formula; symmetry; method; shear modulus [GPa]; E [GPa]
BCo6Th2; Fm-3m; r2SCAN; 62; 164